{"formula": "tetragonal La2NiIr4Si3", "sg": "P-4m2", "case": "193Ir Mössbauer resonance", "xc": "r²SCAN", "average isomer shift relative to Ir metal [mm/s]": 0.67}
{"formula": "Zr2FeIr9", "sg": "P4/mmm", "case": "193Ir Mössbauer spectrum", "xc": "r²SCAN", "average isomer shift relative to Ir metal [mm/s]": 0.51}
{"formula": "Sc4Ir3Zn", "sg": "I4/mmm", "case": "193Ir Mössbauer spectrum", "xc": "r²SCAN", "average isomer shift relative to Ir metal [mm/s]": 1.45}
{"formula": "tetragonal La2CoIr3P4", "sg": "P-4m2", "case": "193Ir Mössbauer resonance", "xc": "r²SCAN", "average isomer shift relative to Ir metal [mm/s]": 0.24}
{"formula": "tetragonal Ba2Ir3CuSn4", "sg": "P-4m2", "case": "193Ir Mössbauer resonance", "xc": "r²SCAN", "average isomer shift relative to Ir metal [mm/s]": 0.12}
{"formula": "tetragonal La2Ir3AuGe4", "sg": "P-4m2", "case": "193Ir Mössbauer resonance", "xc": "r²SCAN", "average isomer shift relative to Ir metal [mm/s]": 0.25}
{"formula": "tetragonal Ti2CrIr2AuAl2", "sg": "P-4m2", "case": "193Ir Mössbauer resonance", "xc": "r²SCAN", "average isomer shift relative to Ir metal [mm/s]": 0.80}
{"formula": "orthorhombic La2Rh2Ir3B4", "sg": "Fmmm", "case": "193Ir Mössbauer resonance", "xc": "r²SCAN", "average isomer shift relative to Ir metal [mm/s]": 0.76}
{"formula": "rhombohedral Y2Ni2Ir5", "sg": "R-3m", "case": "193Ir Mössbauer resonance", "xc": "r²SCAN", "average isomer shift relative to Ir metal [mm/s]": 1.24}
{"formula": "orthorhombic La2Ir3Al5", "sg": "Ibam", "case": "193Ir Mössbauer resonance", "xc": "r²SCAN", "average isomer shift relative to Ir metal [mm/s]": 0.71}
{"formula": "orthorhombic FeIr5", "sg": "Amm2", "case": "193Ir Mössbauer resonance", "xc": "r²SCAN", "average isomer shift relative to Ir metal [mm/s]": 0.15}
{"formula": "Ir5Zn2GaB2", "sg": "P4/mbm", "case": "193Ir Mössbauer spectrum", "xc": "r²SCAN", "average isomer shift relative to Ir metal [mm/s]": -0.81}